{"formula": "K2C3O3N3H", "sg": "Cmcm, no. 63", "xc": "hybrid DFT (HSE06)", "optical permittivity ε_opt": 2.58, "optical refractive index": 1.61, "birefringence": 0.288, "reflectivity below the band gap": 0.054, "αe [Å³ per formula unit]": 12.2}
{"formula": "O8 Sr1 Ti4", "sg": "P-1, no. 2", "xc": "hybrid DFT (HSE06)", "optical permittivity ε_opt": 3.94, "optical refractive index": 1.98, "birefringence": 0.565, "reflectivity below the band gap": 0.109, "αe [Å³ per formula unit]": 22.0}
{"formula": "Hf1 Mg1 N2", "sg": "I4_1/amd, no. 141", "xc": "DFT (r2SCAN)", "optical permittivity ε_opt": 7.44, "ionic dielectric constant": 35.5, "optical refractive index": 2.73, "birefringence": 0.099, "reflectivity below the band gap": 0.215, "αe [Å³ per formula unit]": 7.27}
{"formula": "Co1 Nd2 O6 Pt1", "sg": "P2_1/c, no. 14", "xc": "hybrid DFT (HSE06)", "optical permittivity ε_opt": 5.34, "optical refractive index": 2.31, "birefringence": 0.047, "reflectivity below the band gap": 0.157, "αe [Å³ per formula unit]": 17.4}
{"formula": "ordered inverse spinel Mg2MnO4", "xc": "r2SCAN+U and HSE06", "optical permittivity ε_opt": 4.03, "ionic dielectric constant": 5.24, "optical refractive index": 2.01, "birefringence": 0.019, "reflectivity below the band gap": 0.112, "αe [Å³ per formula unit]": 8.60}
{"formula": "F5 Sb1 Zn1", "sg": "P2_1/c, no. 14", "xc": "hybrid DFT (HSE06)", "optical permittivity ε_opt": 2.60, "optical refractive index": 1.61, "birefringence": 0.054, "reflectivity below the band gap": 0.055, "αe [Å³ per formula unit]": 8.12}
{"formula": "O6 Pb2 Sb1 Y1", "sg": "C2/c, no. 15", "xc": "hybrid DFT (HSE06)", "optical permittivity ε_opt": 4.85, "optical refractive index": 2.20, "birefringence": 0.021, "reflectivity below the band gap": 0.141, "αe [Å³ per formula unit]": 19.4}
{"formula": "Bi2Se3", "sg": "P-3m1", "measured": "Bi2Se3 (R-3m): electronic permittivity 29 (in the basal plane, 298 K, from oscillator fit, free-carrier term separated, infrared reflectance)", "xc": "r2SCAN and r2SCAN+rVV10", "optical permittivity ε_opt": 13.9, "ionic dielectric constant": 35.5, "optical refractive index": 3.73, "birefringence": 0.989, "reflectivity below the band gap": 0.333, "αe [Å³ per formula unit]": 28.6}
{"formula": "CdZnS2", "sg": "Pna21", "xc": "hybrid DFT (HSE06)", "optical permittivity ε_opt": 5.13, "optical refractive index": 2.27, "birefringence": 0.027, "reflectivity below the band gap": 0.150, "αe [Å³ per formula unit]": 12.3}
{"formula": "C4H6Mn2O6", "sg": "P2_1/c, no. 14", "xc": "r2SCAN+U+rVV10 and HSE06", "optical permittivity ε_opt": 2.70, "ionic dielectric constant": 3.32, "optical refractive index": 1.64, "birefringence": 0.105, "reflectivity below the band gap": 0.059, "αe [Å³ per formula unit]": 14.7}
{"formula": "X1-La2SiO5", "measured": "refractive index 1.855 (at 589 nm, middle principal value)", "xc": "DFT (r2SCAN)", "optical permittivity ε_opt": 3.62, "ionic dielectric constant": 11.1, "optical refractive index": 1.90, "birefringence": 0.037, "reflectivity below the band gap": 0.097, "αe [Å³ per formula unit]": 13.1}
{"formula": "MgZnPdF6", "sg": "P-31c", "xc": "hybrid DFT (HSE06)", "optical permittivity ε_opt": 2.45, "optical refractive index": 1.56, "birefringence": 0.008, "reflectivity below the band gap": 0.048, "αe [Å³ per formula unit]": 8.38}